Simulation summary

When gaseous Te(SH)2 (name: bis(sulfanyl)tellurium) is calculated with ωB97X-D3(BJ), the Te–S distance (center to ligand) is 2.358 Å and the S–Te–S angle is 102 deg.